Calculated properties

CsMg<sub>4</sub>P<sub>3</sub> [P4/mmm] by DFT (r2SCAN) -> κ<sub>L</sub> along the highest-κ direction at 300 K (r2SCAN, BTE) 4.71 W/m-K, relative increase in r²SCAN κ<sub>lat</sub> at T = 300 K on removing phonon-isotope scattering 2.01 %
Cu<sub>2</sub>In<sub>2</sub>TeS<sub>3</sub> [C2] by DFT (r2SCAN) -> κ<sub>L</sub> along the highest-κ direction at 300 K (r2SCAN, BTE) 6.67 W/m-K
hexagonal InGaO<sub>3</sub> by DFT (r2SCAN) -> κ<sub>L</sub> along the highest-κ direction at 300 K (r2SCAN, BTE) 24.00 W/m-K
Ca<sub>6</sub>SiO<sub>8</sub> [Fm-3m] by DFT (r2SCAN) -> κ<sub>L</sub> along the highest-κ direction at 300 K (r2SCAN, BTE) 7.65 W/m-K
BeSiSbP [Cc] by DFT (r2SCAN) -> κ<sub>L</sub> along the highest-κ direction at 300 K (r2SCAN, BTE) 50.46 W/m-K
MgCdGe<sub>2</sub>P<sub>4</sub> [I-4] by DFT (r2SCAN) -> κ<sub>L</sub> along the highest-κ direction at 300 K (r2SCAN, BTE) 13.74 W/m-K
Ra<sub>5</sub>Ta<sub>4</sub>O<sub>15</sub> [P-3m1] by DFT (r2SCAN) -> κ<sub>L</sub> along the highest-κ direction at 300 K (r2SCAN, BTE) 3.09 W/m-K
BaZnO<sub>2</sub> [P3<sub>1</sub>21] by DFT (r2SCAN) -> κ<sub>L</sub> along the highest-κ direction at 300 K (r2SCAN, BTE) 3.17 W/m-K, relative increase in r²SCAN κ<sub>lat</sub> at T = 300 K on removing phonon-isotope scattering 0.35 %
Cs<sub>3</sub>BS<sub>3</sub> [P2<sub>1</sub>/c] by DFT (r2SCAN) -> κ<sub>L</sub> along the highest-κ direction at 300 K (r2SCAN, BTE) 0.39 W/m-K
MgNb<sub>2</sub>O<sub>6</sub> [Pbcn] by DFT (r2SCAN) -> κ<sub>L</sub> along the highest-κ direction at 300 K (r2SCAN, BTE) 8.18 W/m-K
NaNb<sub>2</sub>O<sub>4</sub>(AsO<sub>4</sub>) [P2<sub>1</sub>/c] by DFT (r2SCAN) -> κ<sub>L</sub> along the highest-κ direction at 300 K (r2SCAN, BTE) 2.78 W/m-K
P<sub>2</sub>Se<sub>3</sub> [P2<sub>1</sub>/c] by r2SCAN+rVV10 -> κ<sub>L</sub> along the highest-κ direction at 300 K (r2SCAN, BTE) 5.62 W/m-K
In<sub>3</sub>AlP<sub>4</sub> [I-42m], temperature: 300 by DFT (r2SCAN) -> κ<sub>L</sub> along the highest-κ direction at 300 K (r2SCAN, BTE) 35.63 W/m-K, directionally averaged lattice thermal conductivity κ<sub>l</sub> at 300 K for a monoisotopic composition (Peierls–Boltzmann equation, r2SCAN) 35.19 W/m-K, Γ<sub>4ph</sub>/Γ<sub>total</sub> of heat-carrying phonons at 300 K (r2SCAN, BTE) 15.5 %, MFP below which phonons contribute 50% of κ<sub>lat</sub> at 300 K (r²SCAN, BTE) 585.8 nm, κ<sub>L</sub> along a at 300 K (BTE, r2SCAN) 35.63 W/m-K, b-axis lattice thermal conductivity at 300 K from the Boltzmann transport equation with r2SCAN 35.63 W/m-K
SrTa4O11 [P6322] by DFT (r2SCAN) -> κ<sub>L</sub> along the highest-κ direction at 300 K (r2SCAN, BTE) 3.09 W/m-K
chalcopyrite BeSnAs2 [I-42d] by r2SCAN+rVV10 -> κ<sub>L</sub> along the highest-κ direction at 300 K (r2SCAN, BTE) 26.34 W/m-K, κ<sub>L</sub> enhancement of the isotopically pure crystal over natural abundance at 300 K in r2SCAN with van der Waals interactions 6.76 %
CdZn<sub>3</sub>Se<sub>4</sub> [P-43m] by DFT (r2SCAN) -> κ<sub>L</sub> along the highest-κ direction at 300 K (r2SCAN, BTE) 8.30 W/m-K